Simulation summary

Task: estimate the PET-MAD-S 1.6+D3(BJ) (machine-learned potential) result for Sr3Ga2O6 [I4/mmm].
Answer: bulk modulus 125 GPa